We ran PET-OMAD-S (machine-learned potential) on Zn4HgTe5(11-20) surface (R3m) (thickness t = 8.7 Å) and found that its E_surf is 0.25 J/m2.

We ran DFT (r2SCAN) on a neutral Sn vacancy (site 1 of 2) in MgCd3Sn2O6 (Pm) (24-atom cell, from the pure elements) (remark: doubtful: it includes the strain energy of another functional's geometry) and found that its formation enthalpy is 3.47 eV.